bare Ru(0001) slab, surface Ru atom (bonded to H and 9 Ru, and to Si of the adsorbate; 0.1 Å above the adsorbate-free surface's top heavy atom; one of 2 alike) beside reacted SiH2(NMe2)2 (split into C4H13N2Si (on Ru) and H (on Ru)), coverage 0.99 per nm²; PBEsol ΔSCF on r²SCAN+rVV10 geometries (remark: its lab check passed, but had no case like this; other products may be lower); core-level Ru 3d5/2 binding energy (from the Fermi level, calibrated to one measured line) 279.62 eV; core-level Ru 3d5/2 binding-energy shift (relative to the substrate's own line) -0.37 eV